Calculated properties

## a-InGaZnO (In:Ga:Zn = 2:1:1), In atom (bonded to 6 O; 3.93 Å from the defect) at interstitial H (charge +1; as a hydroxyl; nearest metals In at 2.6 Å, In at 2.7 Å, In at 2.7 Å, Zn at 2.8 Å and Ga at 3.2 Å)
DFT-r2SCAN results
remark: not checked against measurements; a learned potential made the glass; without the cell's charged background, about 0.2 eV higher per unit of positive charge; with the core hole its sign may differ
In 1s binding energy shift without final-state effects, relative to the In average in the defect-free film: -0.24 eV
initial-state contribution to the In 1s binding energy shift, referenced to the same atom with no defect present: 0.01 eV

## m-ZrO2(-111) hydroxylated with 4.5 bridging OH nm⁻², reaction [C5H13O2Si]* + HfCl4 → Cl* + [C5H13O2Si]HfCl3* at a full inhibitor layer of trimethoxy(propyl)silane (bound by Si(nPr)(OMe)3 + H* → SiC5H13O2* + CH4O; 2.3 per nm²), less one molecule per cell,, 1.33 nm² supercell
rev-vdW-DF2//r²SCAN+rVV10 results
remark: not checked against measurements
energy of the transition state with respect to the separated reactants: 0.38 eV
barrier height measured from the adsorbed state: 3.10 eV

## α-cristobalite SiO2(101) surface with 4.9 single silanols/nm², etch step (*O)3Si(OH) + H2O(g) + NH3(g) → (*O)2Si(OH)2 + *OH + NH3(g) (H2O breaking the Si-O back bond, with NH3 as the proton's relay), 1.63 nm² surface cell
RPBE//r²SCAN+rVV10 results
remark: not checked against measurements; a better way to the gas may need less
desorption energy E_des of the volatile product: 0.25 eV

## amorphous indium zinc oxide with an atomic In:Zn ratio of 1:5, O atom (bonded to 1 In and 3 Zn; 3.94 Å from the defect) at interstitial H (charge -1; as a hydroxyl; nearest metals Zn at 2.3 Å, Zn at 2.3 Å, Zn at 2.6 Å, Zn at 2.7 Å and Zn at 2.9 Å)
LAK on r²SCAN geometries results
remark: such values missed their lab check; a learned potential made the glass; it may ionize in a larger cell; metals trap two of the electrons, and in HSE06 such forms are almost never as stable as charge +1
¹⁷O QCC (C_Q): 2.57 MHz

## clean Si(001)-2×1, band of the antisymmetric Si-Cl stretch of Cl bonded to Si (one mode per cell) at the reacting site after the step SiH2Cl2(g) → SiHCl2* + H* (at the two atoms of one dimer (bare Si and bare Ge)), 2.4 nm² cell
r²SCAN+rVV10 results
remark: the product may have lower forms
ω_harm: 569 cm^-1

## Ca7Ni4Sn13 (#83), after r2SCAN structural relaxation
LAK results
ρλ along the a axis at constant λ: 50.2 ×10⁻¹⁶ Ω m²
ρ₀λ product along c (constant mean free path approximation): 15.8 ×10⁻¹⁶ Ω m²
ρλ product (constant mean free path, from the direction-averaged conductivity): 29.1 ×10⁻¹⁶ Ω m²

## Ti_Zr point defect in suspended monolayer 1T-ZrS2
r²SCAN+rVV10 results
remark: a lower bound, as the guest's own compounds aren't counted; not checked against measurements
neutral defect formation energy under Zr-rich conditions, with μ_Ti referenced to hcp Ti: 1.07 eV
neutral defect formation energy under S-rich conditions, with μ_Ti referenced to hcp Ti: -4.12 eV

## amorphous MoO3 with 4.1 OH/nm² (model of the native oxide on Mo), reaction O-H* + HfCl4 → O-HfCl3* + HCl at a full inhibitor layer of aniline (bound by aniline + OH* → C6H6N* + H2O; 2.7 per nm²), 1.46 nm² supercell
rev-vdW-DF2//r²SCAN+rVV10 results
remark: not checked against measurements; a structure isn't fully relaxed; one patch of a glass that a learned potential made
overall reaction energy, separated reactants to separated products: -0.60 eV

## amorphous InGaZnO4, reaction Ga-O + H2 → Ga-H + H-O of one molecule with one Ga-O bond, at one 2.01 Å bond picked as typical, with the attacked Ga bonded to 5 O, and the leaving O to 2 Ga and 2 Zn at angles of 89°, 106° and 126° to the bond
rev-vdW-DF2 on r²SCAN+rVV10 geometries results
remark: the same calculation in r2SCAN+rVV10 missed its lab check on reaction energies; a learned potential made the glass; other bonds change too; the search is unsure in glasses with a metal; reducing the cations instead may be far more favourable
net reaction energy E_rxn (reference: molecule in vacuum and empty glass matrix, negative values favorable): 1.28 eV

## β-Si3N4(0001) with NH2 and NH coverages of 6.0 and 6.0 nm⁻², band of the N-H stretch of hydrogen-bonded NH2 bonded to two Si (the lower in wavenumber of 2 such; one mode per cell) at the reacting site before the step N-MoF5* + N2H4 → N-MoF4(NHNH2)* + HF (earlier: MoF6 binds at N-H and loses F as HF; one surface proton had also moved), cell area 1.5 nm²
r²SCAN+rVV10 results
remark: such values missed their lab check in r2SCAN+rVV10
ω_harm: 2935 cm^-1
harmonic wavenumber ν̃ of the deuterated analogue (D instead of H): 2145 cm^-1

## Lu5Si3 (#193), after r2SCAN structural relaxation
r²SCAN + SOC results
ballistic-limit conductance per cross-sectional area, current crossing the (0001) plane: 0.220 ×10¹⁵ S/m²
ballistic-limit conductance per cross-sectional area, current crossing the (10-10) plane: 0.187 ×10¹⁵ S/m²
ballistic-limit conductance per cross-sectional area, current crossing the (11-20) plane: 0.187 ×10¹⁵ S/m²
ballistic-limit conductance per cross-sectional area, current crossing the (10-11) plane: 0.210 ×10¹⁵ S/m²

## pristine Ir(111), C atom (in C14H17Ru; bonded to H, 2 C and Ru, and to Ir of the surface) of the adsorbed product of the step Ru(EtCp)2 → C14H17Ru* + H* (Ru(EtCp)2 dissociates at a C-H bond of an ethyl's CH3), adsorbed at a surface density of 0.98 × 10¹⁴ per cm²
r²SCAN ΔSCF on r²SCAN+rVV10 geometries results
remark: its lab check passed, but had no case like this; the product may have lower forms
carbon 1s electron binding energy below the Fermi level after calibration against a single experimental peak: 284.50 eV